Formula  Space group  System  Functional  Remark  Formation energy [eV/atom]  measured
Co5 Cr3  Cmmm  -  DFT (LDA)  doubtful: it includes the strain energy of another functional's geometry  0.25  -
PtGeSe  Pca21  -  DFT-PBEsol  -  -0.60  -
ScRhPtIn  I-4m2  -  DFT-HSE06  doubtful: it includes the strain energy of another functional's geometry  -1.11  -
Hf1 Mo2 Si4 Zr3  Amm2  -  DFT-r2SCAN  -  -0.84  -
Cs2TeCl4Br2  I4/mmm  -  DFT-PBEsol  -  -1.35  -
Sc2Zr6SO  Fm-3m  -  AM05  -  -0.90  -
Cr2 Fe6 V1  Immm  -  DFT-PBEsol  doubtful  -0.01  -
F9 Mn1 Ti2  P-3m1  -  DFT-PBEsol  -  -3.12  -
Cd3 Mg1 Se1 Te3  Pm  -  DFT-r2SCAN  -  -0.73  -
FeCo4Pt5  Pmmm  -  PET-OMat-S (machine-learned potential)  -  -0.13  -
Ta7NbN6  C2/m  -  vdW-DF-cx  doubtful: it includes the strain energy of another functional's geometry  -1.29  -
antimony(III) telluride  P-3m1  -  r²SCAN+D4  doubtful: it includes the strain energy of another functional's geometry  -0.13  Sb2Te3 (rhombohedral, R-3m): formation enthalpy -56.5 kJ/mol (298 K)
CaNb3O8  Cm  -  mBEEF  doubtful: it includes the strain energy of another functional's geometry  -2.98  -
Co1 Ni5  P4/mmm  -  DFT-HSE06  doubtful: it includes the strain energy of another functional's geometry  -0.04  -
InGaSeTe  P3m1  sheet, 1 layer  DFT (LDA)  doubtful: it includes the strain energy of another functional's geometry  -0.29  -
As1 Sb1 Se2 U2  P2$_1$/m  -  MS-B86bl  doubtful: it includes the strain energy of another functional's geometry  -0.72  -
Ba2 Sb2 Sr1  P-3m1  -  DFT (LDA)  doubtful: it includes the strain energy of another functional's geometry  -1.00  -
C4 Si1 Ta2 Zr4  C2/m  -  DFT-r2SCAN  -  -0.70  -
Bi1 Sb5 Se6 Te3  Cm  2D sheet, thickness 1 layer  rMS-RPBEl  doubtful: it includes the strain energy of another functional's geometry  -0.17  -
Mg1 Pd4 Sc2 Sn1  R-3m  -  DFT-PBEsol  -  -0.87  -
La4 Mn2 Ni1 Pt5 Si8  Fmm2  -  DFT-PBEsol  -  -0.99  -
Co1 Ir1 O6 Pb1  P-31m  -  DFT-r2SCAN  -  -0.96  -
Cd5 Te8 Zn3  P1  -  DFT-PBEsol  -  -0.26  -
gittinsite (CaZrSi$_2$O$_7$)  -  -  MACE-MPA-0 (machine-learned potential)  -  -3.23  -